Simulation summary

We ran r2SCANh on trigonal Ge2Sb2Se5 (P-3m1) and found that its theoretical VBM–CBM gap is 0.78 eV.
When BaLaGaO4 (P212121) is calculated with TASK, the theoretical VBM–CBM gap is 5.75 eV.